Task: estimate the HSE06@PBE result for NaLiAl2Se4 (C2221).
Answer: computed band gap 3.55 eV

Task: estimate the SevenNet-l3i5+D3(BJ) (machine-learned potential) result for Sr₂NF (#166).
Answer: shear modulus (Hill average) 33.45 GPa, Young's modulus (Hill average) 82.85 GPa, elastic constant C11 104.5 GPa, elastic constant C12 31.75 GPa, elastic constant C13 29.60 GPa and elastic constant C33 86.29 GPa

Q: What does hybrid DFT (HSE06) give for a neutral selenium vacancy (V_Se) in a sheet of HfSSe (36-atom simulation cell)?
A: The computed widest gap near the Fermi level is 1.612 eV, the computed gap between filled and empty levels is 0.153 eV and the largest spin moment on one atom is 0.000 μB.

Q: What does DFT (PBEsol) give for a tin-for-tantalum substitution (Sn_Ta) in NbTaTiC₃ (#156) (substituted fraction x = 1/4)?
A: The density of states within about 0.4 eV of the Fermi level is 0.301 states/eV per atom.

Q: What does DFT (PBE) give for neutral antimony on the arsenic site (Sb_As) (site 2 of 2) in ordered GaP₀.₂₅As₀.₅Sb₀.₂₅ (#25) (32-atom supercell, referenced to the pure elements) (remark: doubtful: it includes the strain energy of another functional's geometry)?
A: The formation energy is 0.72 eV.

Q: What does DFT (PBEsol) give for Zn₂SO (#156)?
A: The computed band gap is 0.00 eV.
In the lab, ZnO0.5S0.5 (alloy) shows a band gap of 2.6 eV (films by pulsed laser deposition and ALD).

Task: estimate the PBE+D3(BJ) result for Janus PtSSe (#156).
Answer: formation energy -0.41 eV/atom

Task: estimate the DFT (r2SCAN) result for LiNaCO₃ (#12).
Answer: electron effective mass 0.69 m_e